{"formula": "W", "sg": "Im-3m", "case": "randomly placed Zr atoms on W sites, 12.0 per 100 lattice sites", "xc": "PBEsol", "shortest distance from Zr to the nearest Zr [Å]": 2.77, "shortest distance from Zr to the nearest W [Å]": 2.71, "shortest distance from W to the nearest W [Å]": 2.62}